cubic Al4AsP3 in P-43m ((111) biaxial strain, ε = -0.75%) was studied in DFT-PBE, where its volume equals 21 Å^3/atom.
Within DFT-PBEsol, NaPb3 in Pm-3m is found to have a Voigt–Reuss–Hill shear modulus of 13.35 GPa, an isotropic Young's modulus in the Voigt–Reuss–Hill (VRH) scheme of 35.91 GPa, a C11 of 50.69 GPa, a C12 of 32.72 GPa, a C44 of 17.40 GPa and a direction-averaged Drude plasma frequency of 7.316 eV.
wurtzite AlN was studied in DFT-r2SCAN, where its softest optical mode frequency at q = 0 (negative if unstable) equals 249.3 cm⁻¹, its average high-frequency dielectric constant equals 4.201, its polarization-averaged long-wavelength refractive index equals 2.050 and its refractive index difference ne − no equals 0.046. When AlN (P63mc) is measured, the electronic permittivity is 4.6 and the refractive index is 2.1 (wurtzite, at 555 nm, 300 K).
Within PW91, monoclinic Ti3HfO8 in Cm ((100) biaxial strain, ε = -1%) is found to have a calculated band gap of 2.8 eV.
Li6NCl3 in I4/m was studied in PET-OMat-S (machine-learned potential), where its volume equals 16 Å^3/atom.
Within DFT-r2SCAN, rhombohedral OsNbLi2O6 in R3 (biaxially strained by -2.4% in the (0001) plane, cell otherwise fixed) is found to have a calculated band gap of 0.3 eV.
hexagonal LaSb2As3 in P-6m2 was studied in PET-OMAD-S (machine-learned potential), where its heat of formation equals -0.3 eV per atom.
monoclinic Ti2Mn2Sb2O11 in C2/m was studied in PBE+U, where its heat of formation equals -2.3 eV per atom.
cubic perovskite ZrSrO3 was studied in GW (G0W0@PBE), where its calculated minimum direct band gap equals 5.273 eV.
Within DFT-PBE, hexagonal InMo3Te3 in P63/m (uniaxial strain ∥ [11-20]: +2%) is found to have a volume of 27 Å^3/atom.
GeSi4 in C2 was studied in DFT-r2SCAN, where its calculated minimum direct band gap equals 1.472 eV.
A sheet of Sb2PCl2I was studied in DFT-PBEsol, where its electron affinity equals 4.1 eV.
Ag2O3 in Fdd2 (+2.4% uniaxial strain along [001]) was studied in DFT-PBE, where its maximum distance from Ag to its first-shell neighbors equals 2.074 Å and its average strain perpendicular to the loading direction equals -0.628 %.
monoclinic Mn3Sr2O5 in C2/m was studied in PBE+U, where its largest local magnetic moment (spin contribution) equals 4.510 μ_B.
hexagonal PtSTe in P63mc was studied in DFT (LDA), where its heat of formation equals -0.1 eV per atom.
In6SbAs5 in P3m1 (-2% uniaxial strain along [0001]) was studied in DFT-r2SCAN, where its volume equals 29 Å^3/atom.
Within DFT (LDA), a 2D sheet of MoSe2 (-1% in-plane biaxial strain) is found to have a softest optical mode frequency at q = 0 (negative if unstable) of 171.1 cm⁻¹.
Within rVV10, orthorhombic Ge2SSe in Pmn21 is found to have an orientationally averaged effective hole mass (harmonic average) of 0.367 m0, a Voigt–Reuss–Hill shear modulus of 16.49 GPa, an isotropic Young's modulus in the Voigt–Reuss–Hill (VRH) scheme of 41.52 GPa and a Voigt-Reuss-Hill Poisson ratio ν_VRH of 0.259.
Within DFT-r2SCAN, δ-MoN in P63mc is found to have a lattice parameter a of 5.749 Å, a c-axis length of 5.640 Å, a crystal density of 9.050 g/cm^3, a mean nearest-neighbour distance of 2.143 Å and a d_min(Mo–any atom) of 2.129 Å. When MoN (P63mc) is measured, a = 5.725, c = 5.608 Å (hexagonal, N superlattice). When MoN (hexagonal) is measured, the density is 9.2 g/cm³ (298 K).
Within DFT-PBEsol, trigonal YIn2ScN4 in P3m1 is found to have a volume of 16 Å^3/atom.
tetragonal Cu2Ag2PI in P4mm was studied in DFT-r2SCAN, where its volume equals 22 Å^3/atom.
trigonal TaLi2O2 in P-3m1 (shear strain of +4.5% between the [010] and [100] directions) was studied in vdW-DF-cx, where its strain energy per atom equals 2.532 meV atom⁻¹ and its shear stress σs equals 2.522 GPa.
A sheet of WSeTe was studied in DFT-PBEsol, where its calculated band gap equals 1.5 eV.
Within PET-MAD-S 1.6 (machine-learned potential), trigonal ZnCdS2 in P3m1 ((0001) biaxial strain, ε = -1%) is found to have a volume of 22 Å^3/atom.
Within vdW-DF-cx, trigonal AuSbSn2 in P-3m1 is found to have a N(E) within ~0.2 eV of EF of 0.461 states/eV per atom.
trigonal Te in P3121 was studied in revPBE (remark: doubtful: it relaxed to a cell whose proportions differ from the given one's by over 8%), where its θD^el equals 123.2 K. As measured, it has a Debye temperature of 153 K (low-temperature value).
rhombohedral Ag2NiRu in R3m was studied in MACE-MPA-0 (machine-learned potential), where its volume equals 15 Å^3/atom.
Within PBE+D3(BJ), Ge3Si3N8 in C2 (remark: doubtful) is found to have an orientationally averaged effective hole mass (harmonic average) of 1.373 m0.
Within PBE+D3(BJ), rhombohedral Ga2In3PAs4 in R3m is found to have a heat of formation of -0.2 eV per atom.
tetragonal Cr2YRbO6 in P4/mmm was studied in DFT-r2SCAN (remark: doubtful: it includes the strain energy of another functional's geometry), where its heat of formation equals -2.5 eV per atom.
Within DFT (LDA), tetragonal Au3Ag2Pt in P4mm (at the lattice parameters of PtAg2Cu3) is found to have a DOS at EF of 0.250 states/eV per atom.
rhombohedral ZnMgO2 in R3m (under 6 GPa) was studied in PET-MAD-S 1.6+D3(BJ) (machine-learned potential), where its volume equals 11 Å^3/atom.